Simulation summary

Zr2VCN2 [Imm2] | PBEsol | D(E) averaged from about 0.2 eV below to about 0.2 eV above EF: 0.495 states/eV per atom
Sn3NbS8 [P2/m], sheet, layer number N = 1 | LDA (remark: doubtful: the cells may differ in a second way, such as a distortion that only some of them made, so their differences needn't come from the stated change) | D(E) averaged from about 0.2 eV below to about 0.2 eV above EF: 0.173 states/eV per atom
LiO3 [Imm2], (010) surface, 12.4 Å film | TASK | D(E) averaged from about 0.2 eV below to about 0.2 eV above EF: 0.196 states/eV per atom
PdIr4Sc5 [P4/mmm] | LDA (remark: doubtful) | D(E) averaged from about 0.2 eV below to about 0.2 eV above EF: 0.283 states/eV per atom
Zn3Zr [P63/mmc] | MS-B86bl | D(E) averaged from about 0.2 eV below to about 0.2 eV above EF: 0.391 states/eV per atom
V3W2Mo3 [Immm], (010) surface, 4.4 Å film | r2SCAN | D(E) averaged from about 0.2 eV below to about 0.2 eV above EF: 1.145 states/eV per atom
GaIr2W, (110) film, about 10 Å thick, with tin in place of the outermost gallium | r2SCAN | D(E) averaged from about 0.2 eV below to about 0.2 eV above EF: 0.558 states/eV per atom
YRhGa [Pnma], (010) surface, 6.4 Å film | HSE06 | D(E) averaged from about 0.2 eV below to about 0.2 eV above EF: 0.332 states/eV per atom
CuAg3 [R-3m] | HSE06 | D(E) averaged from about 0.2 eV below to about 0.2 eV above EF: 0.230 states/eV per atom | average vF: 15.05 10⁵ m/s
Zr8C3N2(110) [C2/m], film 5.6 angstroms in thickness | LDA | D(E) averaged from about 0.2 eV below to about 0.2 eV above EF: 1.095 states/eV per atom
Sc2HfRu3 [P4/mmm], (101) surface, 6.0 Å film | HSE06 | D(E) averaged from about 0.2 eV below to about 0.2 eV above EF: 0.247 states/eV per atom
ZnIr3Fe2 [P4/mmm] | PBEsol+SOC | D(E) averaged from about 0.2 eV below to about 0.2 eV above EF: 0.940 states/eV per atom | maximum local spin moment: 1.726 μB | largest absolute orbital contribution to an atom's magnetic moment: 0.101 μB
AlZn5Sr6(100) [Cmmm], film 8.1 angstroms in thickness | r2SCAN+D3(BJ)-ATM | D(E) averaged from about 0.2 eV below to about 0.2 eV above EF: 0.889 states/eV per atom
ZrScGe [P4/nmm] | rev-vdW-DF2 | D(E) averaged from about 0.2 eV below to about 0.2 eV above EF: 0.760 states/eV per atom
Pt4GaSn [P4/mmm] | r2SCAN+SOC | D(E) averaged from about 0.2 eV below to about 0.2 eV above EF: 0.343 states/eV per atom
Zn2Rh3Sb(11-20) [P-3m1], film 4.3 angstroms in thickness | WC | D(E) averaged from about 0.2 eV below to about 0.2 eV above EF: 0.739 states/eV per atom
Sc5AsSe4(100) [Immm], film 3.8 angstroms in thickness | r2SCAN | D(E) averaged from about 0.2 eV below to about 0.2 eV above EF: 0.880 states/eV per atom
Rh3Mg2Si(010) [Cmmm], film 12.7 angstroms in thickness | r2SCAN | D(E) averaged from about 0.2 eV below to about 0.2 eV above EF: 0.330 states/eV per atom
Ru2YGe2(100) [I4/mmm], film 8.4 angstroms in thickness | r2SCAN | D(E) averaged from about 0.2 eV below to about 0.2 eV above EF: 0.782 states/eV per atom
NbTiCAs(11-20) [P-3m1], film 4.9 angstroms in thickness | optB88-vdW | D(E) averaged from about 0.2 eV below to about 0.2 eV above EF: 0.556 states/eV per atom
PtHf6Se2(10-10) [P-62m], film 6.4 angstroms in thickness | r2SCAN | D(E) averaged from about 0.2 eV below to about 0.2 eV above EF: 0.961 states/eV per atom
Zn2CaSr3, (110) film, ~8 Å thick | BEEF-vdW | D(E) averaged from about 0.2 eV below to about 0.2 eV above EF: 0.963 states/eV per atom
BaAg2In2 [P4/nmm], (100) surface, 4.8 Å film | HSE06 | D(E) averaged from about 0.2 eV below to about 0.2 eV above EF: 0.484 states/eV per atom
Sc6PAs5 [C2/m], (010) surface, 5.7 Å film | r2SCAN+D3(BJ) | D(E) averaged from about 0.2 eV below to about 0.2 eV above EF: 0.365 states/eV per atom